Q: What does rev-vdW-DF2 give for HfCp(NMe2)3 adsorbed on bare Mo(110) (associative (non-dissociative) adsorption at 0.89 nm⁻²)?
A: The shortest N(adsorbate)-Mo(surface) bond length is 2.27 angstrom.